Calculated properties

When a surface Ti atom (bonded to 5 O, and to I of the adsorbate; 0.8 Å below the adsorbate-free surface's top heavy atom) beside reacted SiH2I2 (split into H2ISi (on O and Ti) and I (on Ti)) on clean anatase TiO2(101) surface (θ = 0.86 nm⁻²) is calculated with r²SCAN on r²SCAN+rVV10 geometries (remark: other products may be lower), the Bader effective charge of titanium in the ground state is 2.26 e.